First-principles data

Q: What does r²SCAN+rVV10 give for Ba8As5O (I-4)?
A: The electronic DOS at the Fermi energy is 0.69 per eV per atom.

Task: estimate the r2SCAN result for Ca₄RhZn₃ (#25).
Answer: imaginary part of the interband dielectric function at 0.5 eV 83, imaginary part of the interband dielectric function at 0.75 eV 43, imaginary part of the interband dielectric function at 1 eV 29, imaginary part of the interband dielectric function at 1.25 eV 21, imaginary part of the interband dielectric function at 1.5 eV 13 and imaginary part of the interband dielectric function at 2 eV 10

Q: What does r2SCAN give for Ba2Zn3Al2 (C2/m)?
A: The optical reflectivity R at 450 nm is 55 %, the optical reflectivity R at 550 nm is 58 %, the optical reflectivity R at 633 nm is 58 % and the optical reflectivity R at 650 nm is 59 %.

Q: What does r2SCAN give for Sc5Rh6In (Cmmm)?
A: The resistivity × MFP, worst axis is 29.8 ×10⁻¹⁶ Ω m².

Q: What does r²SCAN+U+rVV10 give for V₂O₂(OH)₃ (#8)?
A: The O–H nearest-neighbor distance is 0.99 Å and the V–O nearest-neighbor distance is 1.68 Å.

Q: What does r²SCAN+U give for UNb2O7 (Cmcm)?
A: The real part of the dielectric function at 633 nm is 6.0 and the imaginary part of the relative permittivity at 633 nm is 0.76.

Task: estimate the r2SCAN result for SrIrSi (#198).
Answer: imaginary part of the interband dielectric function at 0.5 eV 54, imaginary part of the interband dielectric function at 0.75 eV 16, imaginary part of the interband dielectric function at 1 eV 12, imaginary part of the interband dielectric function at 1.25 eV 9.5, imaginary part of the interband dielectric function at 1.5 eV 11 and imaginary part of the interband dielectric function at 2 eV 21

Q: What does r2SCAN give for MnRuRhZn (#216)?
A: The B0 is 199 GPa.

Q: What does r²SCAN+rVV10 give for RhSeF (#12)?
A: The me* is 0.60 mₑ.

Task: estimate the r2SCAN result for Pb₂O(SeO₄) (#12).
Answer: B0 42 GPa

Q: What does r2SCAN give for Mn₂AlC (#194)?
A: The optical absorption per unit volume of a small spherical particle in water between 400 and 700 nm is 12 μm²/μm³ and the optical absorption per unit volume of a small spherical particle in water between 700 and 1350 nm is 4.8 μm²/μm³.

Task: estimate the r²SCAN+rVV10 result for C8H7Cl2N3S (P-1).
Answer: Vzz(S) 21.3 ×10²¹ V/m², EFG asymmetry (S) 0.46, magnitude of CQ(S) 35.8 MHz and highest-frequency S NQR line 18.5 MHz

Q: What does r²SCAN+rVV10 give for Ba2GeBi5 (I4mm)?
A: The density of states at the Fermi level with spin-orbit coupling is 0.46 per eV per atom.

Task: estimate the r2SCAN result for Na2Zn(OH)4 (P21/c).
Answer: dE_g/dP 79.7 meV/GPa, theoretical dE_g/d ln V -2.75 eV, theoretical volume deformation potential of the minimum direct band gap -2.76 eV and bulk modulus 34.5 GPa

Q: What does r2SCAN give for MgAu₁₄Ge (#38)?
A: The ΔHf is -0.05 eV atom⁻¹.

Task: estimate the r²SCAN+rVV10 result for Mg₅MnSb₄ (#156).
Answer: modulus of rigidity 21.3 GPa, Young's modulus 55.6 GPa, Poisson's ratio σ 0.31, density ρ 4.33 g/cc, bulk modulus 48.4 GPa and universal anisotropy factor AU 0.57